Computed values

In₃Y₅S (space group P6₃/mcm, hexagonal) by DFT (r2SCAN) => ωp 1.86 eV, root-mean-square Fermi velocity 2.37 ×10⁵ m/s, bulk resistivity × electron mean free path 36.8 ×10⁻¹⁶ Ω m², ħω_p,min 1.58 eV, largest intraband plasma frequency 2.34 eV, ρ × λ (best axis) 23.6 ×10⁻¹⁶ Ω m²
In₄La₉ (space group I4/m, tetragonal) by DFT (r2SCAN) => ωp 1.70 eV, root-mean-square Fermi velocity 1.89 ×10⁵ m/s, bulk resistivity × electron mean free path 34.9 ×10⁻¹⁶ Ω m², ħω_p,min 1.59 eV, largest intraband plasma frequency 1.75 eV, ρ × λ (best axis) 33.5 ×10⁻¹⁶ Ω m²
PuCa₄S₅ (space group I4/mmm, tetragonal) by DFT (r2SCAN) => ωp 1.01 eV, root-mean-square Fermi velocity 2.36 ×10⁵ m/s, bulk resistivity × electron mean free path 125 ×10⁻¹⁶ Ω m², ħω_p,min 0.25 eV, largest intraband plasma frequency 1.22 eV, ρ × λ (best axis) 85.6 ×10⁻¹⁶ Ω m²
ScPdAu (space group Cmcm) by DFT (r2SCAN) => ωp 5.15 eV, root-mean-square Fermi velocity 5.68 ×10⁵ m/s, bulk resistivity × electron mean free path 11.3 ×10⁻¹⁶ Ω m², ħω_p,min 4.86 eV, largest intraband plasma frequency 5.58 eV, ρ × λ (best axis) 9.59 ×10⁻¹⁶ Ω m²